First-principles data

formula	space group	system	functional	remark	result
diamond cubic Si	-	H_i defect, spin state with total moment 1 μB for defect charge 0 and 0 μB for defect charge -1, metastable form of the defect at charge 0	HISS	one charge is never the lowest (negative U)	mass-weighted displacement ΔQ between the charge states (0/-1) 1.47 amu^½ Å; largest displacement of an atom between the charge states (0/-1) 0.25 Å
β-Si3N4	P63/m	Os on Si's site, net spin 2 μB at charge +2 and 1 μB at charge +1	HISS	the spin is unsure	mass-weighted displacement ΔQ between the charge states (+2/+1) 0.83 amu^½ Å; largest displacement of an atom between the charge states (+2/+1) 0.05 Å
GaInO4Zn	P2/m, No. 10	Mn_Ga defect, cation-ordered structure, total magnetic moment 2 μB for q = +2 and 3 μB for q = +1	DD-r2SCAN	-	mass-weighted displacement ΔQ between the charge states (+2/+1) 2.45 amu^½ Å; largest displacement of an atom between the charge states (+2/+1) 0.17 Å
B1 MgO	-	P_O defect, N↑ − N↓ equivalent to 0 μB at q = +5 and 1 μB at q = +4	HSE06	it has rearranged away from the named sites; one charge is never the lowest (negative U); an unsure charge correction	mass-weighted displacement ΔQ between the charge states (+5/+4) 6.51 amu^½ Å; largest displacement of an atom between the charge states (+5/+4) 0.70 Å
wurtzite GaN	-	(Sn_Ga–v_Ga) defect complex, N↑ − N↓ equivalent to 3 μB at q = +1 and 2 μB at q = 0	HSE06	the spin is unsure	mass-weighted displacement ΔQ between the charge states (+1/0) 1.97 amu^½ Å; largest displacement of an atom between the charge states (+1/0) 0.15 Å
4H-CSi	P63mc, No. 186	v_C defect, at the k site of C, total magnetic moment 1 μ_B for q = -1 and 0 μ_B for q = -2	HSE06	one charge is never the lowest (negative U); this level is far from its measurements	mass-weighted displacement ΔQ between the charge states (-1/-2) 2.57 amu^½ Å; largest displacement of an atom between the charge states (-1/-2) 0.37 Å
oxygen vacancy (V_O) close to the interface between amorphous HfO2 and amorphous InGaZnO4	-	interface 1, depth 6.3 Å into a-InGaZnO4, CN(Ga) = 2, CN(In) = 1	HSE06	one site in one model; the glass itself may hold the carrier; a nearby site is lower; a lower state of another sort isn't counted; includes a wider rearrangement of the stack; not converged with the cell's size; a lower structure may be missing; this method missed its lab check; includes rebonding	mass-weighted displacement ΔQ between the charge states (+2/0) 30.0 amu^½ Å
corundum (Al2O3)	-	Au_i defect, N↑ − N↓ equivalent to 1 μB at q = +2 and 0 μB at q = +1	HISS	the same atoms are lower as another defect; it has rearranged away from the named sites	mass-weighted displacement ΔQ between the charge states (+2/+1) 6.02 amu^½ Å; largest displacement of an atom between the charge states (+2/+1) 0.41 Å
polar orthorhombic HfO2	Pca21, No. 29	Lu_Hf defect, N↑ − N↓ equivalent to 2 μB at q = +1 and 1 μB at q = 0	HISS	the same atoms are lower as another defect	mass-weighted displacement ΔQ between the charge states (+1/0) 3.53 amu^½ Å; largest displacement of an atom between the charge states (+1/0) 0.16 Å
cubic diamond (C)	-	Be_C defect, N↑ − N↓ equivalent to 2 μB at q = 0 and 1 μB at q = -1	HSE06	the spin is unsure	mass-weighted displacement ΔQ between the charge states (0/-1) 0.43 amu^½ Å; largest displacement of an atom between the charge states (0/-1) 0.09 Å
monoclinic Ga2O3	-	Te_O defect, O site with Ga coordination number 3 and average bond distance 1.91 Å, supercell moment 0 μB for charge +4, 1 μB for charge +3	HSE06	the same atoms are lower as another defect; one charge is never the lowest (negative U)	mass-weighted displacement ΔQ between the charge states (+4/+3) 5.67 amu^½ Å; largest displacement of an atom between the charge states (+4/+3) 0.79 Å
baddeleyite (O2Zr)	-	S_O defect, 3-coordinate O site, mean O–Zr bond length 2.09 Å, spin-only moments 1 μB (charge +3) and 0 μB (charge +2), charge +2 in a higher-lying local minimum	HISS	it has rearranged away from the named sites; one charge is never the lowest (negative U)	mass-weighted displacement ΔQ between the charge states (+3/+2) 2.38 amu^½ Å; largest displacement of an atom between the charge states (+3/+2) 0.21 Å
H_i near the a-Al2O3/a-SiO2 interface	-	5.1 Å from interface 1 in a-SiO2, bonded to 1 O for q = +1 and to 1 Si for q = -1	HSE06	one site in one model; its depth differs with its charge; this method missed its lab check; includes rebonding	mass-weighted displacement ΔQ between the charge states (+1/-1) 16.4 amu^½ Å
low quartz (O2Si)	-	(Ga_Si–H_i) defect complex, spin state with total moment 1 μB for defect charge -1 and 0 μB for defect charge -2, metastable form of the defect at charge -2	DD-r2SCAN	it has rearranged away from the named sites; one charge is never the lowest (negative U); the pair isn't bound at some charges	mass-weighted displacement ΔQ between the charge states (-1/-2) 7.66 amu^½ Å; largest displacement of an atom between the charge states (-1/-2) 0.56 Å
interstitial H atom close to the interface of amorphous HfO2 with single-layer MoS2	-	0.3 Å into the monolayer MoS2 from interface 1, bonded to 1 O at charge +1, bonded to 1 Hf at charge -1	HSE06+D3(BJ)	one site in one model; a metastable level; its depth differs with its charge; this method missed its lab check; includes rebonding	mass-weighted displacement ΔQ between the charge states (0/-1) 13.4 amu^½ Å
zinc-blende GeSi	F-43m, No. 216	(C_Si–v_Si) defect complex, chemically ordered alloy, total spin moment of 1 μ_B in the -1 charge state and 0 μ_B in the -2 charge state	HSE06	the spin is unsure; the same atoms are lower as another defect	mass-weighted displacement ΔQ between the charge states (-1/-2) 2.51 amu^½ Å; largest displacement of an atom between the charge states (-1/-2) 0.18 Å
oxygen vacancy near the Si4O5N2/Si(001) interface	-	site in the amorphous Si4O5N2 film, 2.8 Å off interface 1, CN = 2 (Si)	HSE06	one site in one model; one charge is only metastable; this method missed its lab check; includes rebonding	mass-weighted displacement ΔQ between the charge states (+2/+1) 5.9 amu^½ Å
w-AlN	-	C_N defect, N↑ − N↓ equivalent to 1 μB at q = +4 and 0 μB at q = +3	HSE06	it has rearranged away from the named sites; one charge is never the lowest (negative U); an unsure charge correction	mass-weighted displacement ΔQ between the charge states (+4/+3) 2.64 amu^½ Å; largest displacement of an atom between the charge states (+4/+3) 0.37 Å
wurtzite ZnO	P63mc	vacancy of O next to interstitial H, net spin 0 μB at charge +3 and 1 μB at charge +2, in a metastable form at charge +2	DD-r2SCAN	one charge is never the lowest (negative U); the pair isn't bound at some charges	mass-weighted displacement ΔQ between the charge states (+3/+2) 5.87 amu^½ Å; largest displacement of an atom between the charge states (+3/+2) 0.42 Å
zinc-blende GaAs	F-43m	vacancy of Ga, net spin 1 μB at charge -2 and 0 μB at charge -3	HSE06	-	mass-weighted displacement ΔQ between the charge states (-2/-3) 3.25 amu^½ Å; largest displacement of an atom between the charge states (-2/-3) 0.22 Å
a Si dangling bond (backed by two O and one Si) near the interface of SiO2 on Si(001) (model 2)	-	0.9 Å into the amorphous SiO2 from interface 1	HSE06	one site in one model; one charge is only metastable; the defect moves or rebonds away from this site; a nearby site is lower; a lower state of another sort isn't counted; this method missed its lab check; includes rebonding	mass-weighted displacement ΔQ between the charge states (+1/-1) 12.3 amu^½ Å
Si dangling bond back-bonded to two Si and one O near the Al2O3/Si(001) interface	-	interface 2 (lower Si(001) face in contact with Al2O3), 0.6 Å into the Si	HSE06	one site in one model; this method failed its lab check; includes rebonding	mass-weighted displacement ΔQ between the charge states (0/-1) 8.2 amu^½ Å
missing O atom near the interface of amorphous SiO2 with amorphous InGaZnO4, atomistic model 2	-	site in the amorphous SiO2 film, 4.4 Å off interface 2, CN = 2 (Si)	HSE06	one site in one model; this method missed its lab check; includes rebonding	mass-weighted displacement ΔQ between the charge states (+2/0) 16.8 amu^½ Å